DFT results

rhombohedral AsSbSeTe2 (No. 160)
functional: vdW-DF-cx
remark: doubtful: it includes the strain energy of another functional's geometry
energy of formation: -0.1 eV per atom

orthorhombic ordered Sn0.6Si0.1Ge0.3 (No. 44), P = 0.5 GPa
functional: r2SCAN
density of states within about 0.2 eV of the Fermi level: 0.066 states/eV per atom

tetragonal BaPtIrGa2 (No. 119)
functional: MACE-MPA-0 (machine-learned potential)
lowest optical phonon at the zone centre (negative if imaginary): 71.78 cm⁻¹

monoclinic Ag2CdGeSe3Te (No. 8), ε = +1% along [100], all other strain components zero
functional: HSE06
mean distance to the nearest neighbour: 2.522 Å
shortest distance from Ag to its first shell of neighbours: 2.660 Å
longest distance from Ag to its first shell of neighbours: 2.784 Å

Ba5Sb2OSe (P4/mmm)
functional: PBEsol+D3(BJ)
hole mass (harmonic mean over directions): 0.187 m_e

rock-salt magnesium telluride, ε = +1% along [001], all other strain components zero
functional: HSE06+BSE
median energy of the optical transitions: 4.237 eV

C8H7NS2 (P21)
functional: HISS
remark: doubtful
hole mass (harmonic mean over directions): 1.987 m_e

LaErCu2Si2 (P-3m1)
functional: r2SCAN+SOC
density of states within about 0.2 eV of the Fermi level: 0.489 states/eV per atom
largest spin moment on one atom: 2.811 μB
largest orbital moment on one atom, in size: 0.962 μB

rhombohedral Mn2PdNiSb2 (No. 160), +2% (0001) biaxial strain
functional: PBEsol
volume: 18 Å³ per atom

C28H12F4N4O2S2 (P-1), at 1 GPa
functional: HSE06+D3
calculated band gap: 0.8 eV

HfGeW2Si2 (Amm2)
functional: RPA@r2SCAN
energy of formation: 0.1 eV per atom

orthorhombic Si2CGe (No. 35), uniaxial strain ε = +1% along [001]
functional: PBEsol
volume: 15 Å³ per atom

Fe3Co3Pd4 (P3m1)
functional: MACE-MPA-0 (machine-learned potential)
elastic constant C44: 35.62 GPa
Poisson's ratio (Hill average): 0.359
longitudinal speed of sound in a polycrystal: 4.741 km/s
transverse speed of sound in a polycrystal: 2.224 km/s
elastic Debye temperature: 314.2 K

Ag2AsOF5 (Imm2), +2% biaxial strain in the (001) plane, other dimensions held
functional: PBEsol
median energy of the optical transitions: 9.053 eV
energy relative to the unstrained cell: 2.399 meV/atom
mean in-plane stress, positive in tension: 1.622 GPa

tetragonal Mg2HfPb (No. 123)
functional: LDA
volume: 21 Å³ per atom

trigonal MgInVCl6 (No. 149)
functional: PBEsol
net moment: 0.2 μB per atom